Within r2SCAN+D3(BJ), GaVZn (P63/mmc) is found to have a cell volume per atom of 14 Å3/atom. Mn2NiO6Ti (R3) was studied in PET-OMat-S (machine-learned potential), where its G_Hill equals 76.24 GPa, its isotropic Young's modulus in the Voigt–Reuss–Hill (VRH) scheme equals 197.9 GPa, its elastic stiffness coefficient c11 equals 287.6 GPa, its elastic stiffness coefficient c12 equals 125.8 GPa, its elastic stiffness coefficient c13 equals 102.8 GPa and its elastic stiffness coefficient c33 equals 239.6 GPa. Within GGA-PBEsol, Cs2FH4In (P4/mmm) (remark: without LO-TO splitting) is found to have a highest optical phonon frequency at Γ of 1394 cm⁻¹. Within rev-vdW-DF2, HfS2Se4Sn2 (Cm) (uniaxial [010] strain of +1.6%) is found to have a cell volume per atom of 25 Å3/atom. Co2Ge2Ti3Zr (Pm) was studied in r²SCAN, where its cell volume per atom equals 16 Å3/atom. Within optB88-vdW, Sr2IrCoSi2 (P-4m2) is found to have an elastic stiffness coefficient c33 of 30.25 GPa, an elastic stiffness coefficient c44 of 31.86 GPa, a ν (Hill average) of 0.187, a polycrystalline longitudinal sound velocity of 3.881 km/s, an isotropic aggregate VS of 2.409 km/s and a Debye temperature from elastic wave velocities of 279.5 K. Within r²SCAN, NiPd2 (I4/mmm) (in the ferromagnetic phase) is found to have a heat of formation of 0.0 eV atom⁻¹. Within HSE, Cu7Sn3 (C2/m) (on the lattice of Ni7Sn3) is found to have a density of states within about 0.2 eV of the Fermi energy of 0.213 states/eV per atom. AsLi2S4Tl (I-42m) ((100) in-plane biaxial strain of +0.5%) was studied in DD-r2SCANH, where its threshold energy for strong absorption (10 per micrometer) equals 4.218 eV, its reflectivity R(λ = 589 nm) equals 16.65 %, its refractive index n (λ = 589 nm) equals 2.379, its k at 589 nm equals 0.000, its refractive index n (λ = 193 nm) equals 2.479 and its k at 193 nm equals 1.426. CoCu4In (F-43m) ((001) in-plane biaxial strain of -0.8%) was studied in GGA-PBEsol, where its cell volume per atom equals 13 Å3/atom. Within HSE12, diindium tritelluride (Cmc21) ((001) in-plane biaxial strain of -0.5%) is found to have a calculated electronic band gap of 1.0 eV. Experimentally, unstrained In2Te3 (F-43m) has a band gap of 1.0 eV (298 K). GeMg2O6Ti (C2/m) was studied in MACE-MPA-0 (machine-learned potential) (remark: without LO-TO splitting), where its highest optical phonon frequency at Γ equals 676 cm⁻¹. TiMnO3 (R3c) (at 5 GPa) was studied in LDA+U, where its calculated electronic band gap equals 2.1 eV. Within SOGGA, Al3CoHfNi2Zr2 (Amm2) ((001) in-plane biaxial strain of -1%) is found to have a calculated electronic band gap of 0.0 eV. Within GGA-PBEsol, lead zinc tungstate (Fm-3m) (remark: doubtful) is found to have a directionally averaged hole effective mass (harmonic mean) of 0.487 m_0. Within MACE-MPA-0 (machine-learned potential), Ag3CoNi4 (P4mm) (biaxially strained by +3% in the (100) plane, cell otherwise fixed) is found to have an E_strained − E_unstrained of 18.93 meV/atom and a direction-averaged in-plane stress σip (positive for tension) of 6.664 GPa. PtZn2Ge (P63/mmc) (-1.5% biaxial strain in the (0001) plane) was studied in PET-OMat-S (machine-learned potential), where its cell volume per atom equals 16 Å3/atom. C4CrMoSi2 (P3m1) was studied in PET-OMat-S (machine-learned potential), where its heat of formation equals 0.2 eV atom⁻¹. Within r²SCAN, Co3GeSi2Ti3 (P-6) (uniaxial [0001] strain of +1.5%) is found to have a cell volume per atom of 13 Å3/atom. Within r²SCAN, FeRu3 (I4/mmm) (remark: not the ground state) is found to have a bulk modulus K of 266 GPa. Within GGA-PBEsol, Cu2HgGeTe4 (Ama2) is found to have a cell volume per atom of 28 Å3/atom. CaCdCl6In2 (R3) was studied in DFT-LDA, where its directionally averaged hole effective mass (harmonic mean) equals 2.574 m_0. Within GGA-PBEsol, AlB3P3As (Cm) is found to have an effective mass of electrons of 0.36 m_0. Within PET-MAD-S 1.6 (machine-learned potential), As3PbPd4Sr2 (P-4m2) is found to have a G_Hill of 27.22 GPa, an isotropic Young's modulus in the Voigt–Reuss–Hill (VRH) scheme of 73.78 GPa, an elastic stiffness coefficient c11 of 120.1 GPa, an elastic stiffness coefficient c12 of 53.53 GPa, an elastic stiffness coefficient c13 of 75.31 GPa and an elastic stiffness coefficient c33 of 119.7 GPa.